reaction SiH₂Cl₂* → SiH₂Cl* + Cl* on Si-terminated CoSi₂(111) precovered with 9.0 Cl per nm², periodic surface cell of 1.12 square nanometres
functional: rev-vdW-DF2
remark: not checked against measurements; the surface itself rearranges; the layer rearranges into a higher form than its reference, and a lower one may exist; may include a further rebuilding of the surface
ΔrE for separately adsorbed species: 1.45 eV

pristine monoclinic HfO₂(1̄11), C atom (bonded to 3 H and C; one of 6 alike) of intact adsorbed SiH2(NHtBu)2, areal coverage of 0.76 per square nanometer
functional: r2SCAN+rVV10
remark: at best metastable, as a reacted form is lower
d_C-H: 1.09 Å
C–C bond length: 1.53 Å
height z (z = 0 at the top heavy atom of the adsorbate-free surface): 2.6 Å

tetragonal ordered Mg₀.₅Zn₀.₅Se (space group P4̄m2), Rh dopant on a Mg site, ordered phase of the alloy
functional: DD-RSH-CAM
Rh–Se nearest-neighbour bond length for charge +2: 2.37 Å
magnitude of the Rh displacement from its lattice site for defect charge +2: 0.02 Å
Rh–Se nearest-neighbour bond length for charge +1: 2.43 Å
magnitude of the Rh displacement from its lattice site for defect charge +1: 0.02 Å
Rh–Se nearest-neighbour bond length for charge 0: 2.52 Å
magnitude of the Rh displacement from its lattice site for defect charge 0: 0.01 Å

wz-GaN:Ca,Si with 8.33% Ca and 8.33% Si as percentages of all cation sites, (0001)-oriented film at 0% epitaxial strain, biaxial, one Ga₄₀Ca₄Si₄N₄₈ special quasirandom structure, uniform switching through the hexagonal layered (h-BN-type) phase
functional: DFT (LDA)
remark: the same calculation in r2SCAN+rVV10 missed its lab check; real films switch at far lower fields
Ec,int from the path's maximum slope, forward direction: 42.4 MV/cm
intrinsic coercive field from max. dE/dP along the path, backward switching: 40.9 MV/cm

bare GaN(10-10), surface N atom (bonded to H and 3 Ga; level with the adsorbate-free surface's top heavy atom) beside the adsorbed product of the step NH3 → NH2* + H* (NH3 dissociates at a bond to H), coverage 1.01 per nm²
functional: r2SCAN ΔSCF on r2SCAN+rVV10 geometries
remark: its lab check passed, but had no case like this; the product may have lower forms
EB(N 1s) (adsorbate-free surface E_vac = 0, calibrated to one experimental line): 402.89 eV
XPS chemical shift of N 1s from the substrate component: 1.10 eV
initial-state component of the N 1s binding energy shift with respect to the substrate line: 0.39 eV
final-state (screening) contribution to the N 1s binding energy shift from the substrate line: 0.71 eV

reaction Hf(N(CH3)2)4(g) + SiH3Cl(g) → HfSi(s) + 4 CH3NCH2(g) + 3 H2(g) + HCl(g)
functional: RPBE//rev-vdW-DF2
remark: this method missed its lab check, putting depositions too far uphill
electronic energy of reaction: 4.86 eV
free energy change of the reaction at 200 °C, 1 bar of each gas: 0.35 eV
free energy change of the reaction at 300 °C, 1 bar of each gas: -0.45 eV
free energy change of the reaction at 400 °C, 1 bar of each gas: -1.25 eV

F-doped silicon oxide (SiOF) with 7 at.% F (amorphous Si₃₆F₈O₆₈ model), reaction Si-O + H2S → Si-SH + H-O of one molecule with one Si-O bond, for one 1.63 Å Si–O bond chosen for its low-energy transition state, attacked Si coordinated by 4 O, leaving O by 2 Si, Si–O–Si angle 132°
functional: r2SCAN+rVV10
remark: the glass is a bond-switching model; the highest of 2 saddles; rough, as the saddle's unstable mode wasn't resolved
change in zero-point energy from the isolated gas molecule and empty glass to the transition state: 0.12 eV

amorphous SiO2 with 4.1 OH per nm², band of the bend of OH bonded to Ru and Si (mixed with the bend of OH bonded to Si; one mode per cell) at the reacting site before the step O-H* + O-Ru(EtCp)* → (O)2Ru* + EtCpH (earlier: Ru(EtCp)(dmpd) binds at O-H and loses dmpd as Hdmpd; dmpd = 2,4-dimethylpentadienyl), 1.5 nm² cell
functional: DFT-PBEsol
remark: not checked against measurements; one small patch, and a learned potential made the glass; rough, from few k-points
IR band intensity per simulation cell (sum over both field directions parallel to the surface): 120 km/mol

Si₀.₅Ge₀.₅ (100) (2×1) dimer-reconstructed surface, one H per dimer atom, with 13.1 extra O/nm², recoil ejection of H from the surface, one trajectory with 6.822 eV imparted along the outward normal to the topmost atom, H, held to the surface by 1 H-O bond, 1.22 nm² surface cell at 0 K
functional: r2SCAN molecular dynamics
kinetic energy of H along the surface normal at t = 1.53 fs: 5.55 eV
kinetic energy of H along the surface normal at t = 3.34 fs: 2.79 eV
kinetic energy of H along the surface normal at t = 6.22 fs: 0.72 eV
kinetic energy of H along the surface normal at t = 12.96 fs: 0.12 eV

vapor-phase ligand metathesis of TiH₃Cl with BH₃ giving TiH₄ and BH₂Cl
functional: CCSD(T)//ωB97X-D3(BJ)
remark: not checked against measurements
enthalpy of reaction at 298 K: 124.9 kJ mol⁻¹

tetragonal NbP (space group I4₁md), free-standing (112) nanofilm (thickness 1.09 nm), 10-atomic-layer slab with inequivalent surfaces, ordered H overlayer adsorbed on the Nb-terminated top at a coverage of 3.4 atoms nm⁻², current in the [11̄0] direction at 300 K
functional: RPBE on rescaled r2SCAN geometries
remark: not checked against measurements; functionals differ widely on its moments
width-normalised ballistic conductance for a chemical potential shift of -0.2 eV: 1.69 G₀/nm
width-normalised ballistic conductance for a chemical potential shift of -0.1 eV: 2.11 G₀/nm
width-normalised ballistic conductance for a chemical potential shift of +0.1 eV: 3.43 G₀/nm
width-normalised ballistic conductance for a chemical potential shift of +0.2 eV: 3.69 G₀/nm

CH₂NH(ads) → CHNH(ads) + H(ads) on Al/Cu-terminated η2-CuAl(001) in the b < c < a axis setting
functional: rev-vdW-DF2
remark: not checked against measurements
ΔrE for separately adsorbed species: 0.48 eV

a single Mo adatom on Al(111) with Sn in a quarter of its top layer
functional: transition-state theory on RPBE
remark: not checked against measurements; the adatom is metastable, as it's lower once it enters or rearranges the surface; the adatom is partly embedded, or the surface buckles under it; the added element's arrangement is assumed; the prefactor is assumed, and may be tenfold off
site-to-site jump frequency per path along the easiest direction at 25 °C: 1.7e-08 s⁻¹
site-to-site jump frequency per path along the easiest direction at 100 °C: 0.00028 s⁻¹
site-to-site jump frequency per path along the easiest direction at 250 °C: 21 s⁻¹
site-to-site jump frequency per path along the easiest direction at 400 °C: 11000 s⁻¹

zinc-blende GaP (space group F-43m), interstitial Ga, net spin 1 μB at charge 0 and 0 μB at charge -1
functional: DFT-r2SCAN
remark: one charge is never the lowest (negative U); such values missed their lab check
energy released on relaxing charge state 0 from the equilibrium geometry of charge state -1 to its own: 0.19 eV
Huang-Rhys parameter for charge state 0, from the relaxed geometry of charge state -1: 14
1D effective phonon energy ħΩ, charge 0, 0/-1 CCD: 12 meV
energy released on relaxing charge state -1 from the equilibrium geometry of charge state 0 to its own: 0.29 eV
Huang-Rhys parameter for charge state -1, from the relaxed geometry of charge state 0: 18
1D effective phonon energy ħΩ, charge -1, 0/-1 CCD: 16 meV

BaTiO₃ perovskite, Ba site shared with 1 La and 1 K per 8 formula units, lowest-energy config. found, zero-stress cell, s.g. Cm, pc axes a ≤ b ≤ c, monodomain, const. strain, 0 K
functional: DFT-PBEsol
remark: the same calculation in r2SCAN+rVV10 missed its lab check; functionals disagree over twofold along one direction; the cell is polar, so this may be a frozen ferroelectric's response
smallest principal static dielectric constant εs,min: 45.6
principal static dielectric constant ε2 (ε1 ≤ ε2 ≤ ε3): 99.4
largest principal component of the total (electronic + ionic) static dielectric tensor: 113

4H-SiC (space group P63mc), S on C's site next to Ti on Si's site, 4H polytype, charge +1, spin 1/2, on the quasi-cubic site of C and the quasi-cubic site of Si, about Cs symmetry, nucleus: Si with 3 C at 1.84 to 1.85 Å and 1 S at 2.17 Å, 3.78 Å from the atom with the most spin, mean of 2 alike
functional: r2SCAN on HSE06 geometries
remark: not fully relaxed
net spin within the atom's Voronoi cell: 0.015 electrons